PBEsol gives Na$_{2}$YLiI$_{5}$Br (P1) a lowest optical phonon frequency at Γ (imaginary shown as negative) of 35.11 1/cm, a mean electronic dielectric constant ε$_{∞}$ of 3.659 and a direction-averaged n(0) of 1.913.

LDA predicts that Zr$_{2}$PdAs$_{3}$ (P-4m2) has a calculated VBM–CBM gap of 0.0 eV.

SOGGA gives rock-salt indium monoselenide a V/N of 24 Å³ per atom.

PET-OMat-S (machine-learned potential) predicts that Sc2Ag2AlIn (Pm) has a highest phonon frequency at q = 0 for the cell used in the calculation of 257.0 1/cm and a mixing energy relative to ScAgIn and ScAgAl in the P-6m2 structure of 12.86 meV/atom.

MACE-MPA-0 (machine-learned potential) gives Au$_{2}$In (Fd-3m) a V/N of 21 Å³ per atom.

r²SCAN predicts that chalcopyrite zinc germanium arsenide has a ΔE$_{f}$ of -0.2 eV atom⁻¹. Experiment gives it a formation enthalpy of -73.2 kJ/mol.

OFR2 predicts that Mg$_{6}$Hf$_{2}$ZrIn$_{3}$ (C2/m) has a V/N of 21 Å³ per atom.

r²SCAN predicts that TaZn$_{3}$ (P4/mmm) has a mean density of states in a window of roughly ±0.2 eV centred on E$_{F}$ of 0.237 states/eV per atom, a polarization-averaged intraband plasma energy of 5.113 eV, an ω$_{p}$ (basal plane) of 5.788 eV, a ħω_p,c of 3.382 eV, an orientationally averaged ρλ figure of merit of 16.34 10⁻¹⁶ Ω m² and an ab-plane ρ × λ of 12.78 10⁻¹⁶ Ω m².